Within DFT-PBEsol, IrGaS (Pmn2$_1$) is found to have a bulk elastic modulus of 152 GPa.